DFT results

NbAl3 intermetallic (space group #139), bismuth diffusing by the vacancy mechanism, Al-site substitutional–vacancy pair, vacancy also on the Al site by r2SCAN (remark: this method missed its lab check) => Q at fixed vacancy concentration 0.31 eV
TaN (tantalum nitride) (space group #189), rhenium diffusing by the vacancy mechanism, Ta-site substitutional–vacancy pair, vacancy also on the Ta site by r2SCAN (remark: this method missed its lab check; may not be converged with the cell's size) => Q at fixed vacancy concentration 3.31 eV
IrAl (space group Pm-3m), Cr migration by the vacancy mechanism, on Ir's site, paired with a vacancy of Ir by PBEsol on r2SCAN geometries (remark: the same calculation in r2SCAN missed its lab check; an upper bound) => Q at fixed vacancy concentration 4.93 eV
ZrSi2 (space group Cmcm), Mn migration by the vacancy mechanism, on Zr's site, paired with a vacancy of Zr, axes c < a < b by r2SCAN (remark: this method missed its lab check) => Q at fixed vacancy concentration 3.91 eV